Pt(111)/w-Al₀.₆₇Sc₀.₃₃N(0001)/Pt(111) capacitor in short circuit, 8 cation planes thick, ordered alloy with zigzag chains of the rarer cation, fcc Pt strained to fit the film, abrupt single-domain model, polarized from bottom to top, with one N vacancy in the outermost layer at the top interface, one per 55 Å², neutral cell, planes counted from the interface that the polarization points away from / r²SCAN+rVV10 (remark: not checked against measurements) / Fermi-level density of states of cation layer 1: 0.020 per eV per cation / Fermi-level density of states of cation layer 2: 0.0031 per eV per cation / Fermi-level density of states of cation layer 3: 0.00034 per eV per cation / Fermi-level density of states of cation layer 4: 7.4e-05 per eV per cation / Fermi-level density of states of cation layer 5: 8.8e-05 per eV per cation / Fermi-level density of states of cation layer 6: 0.00030 per eV per cation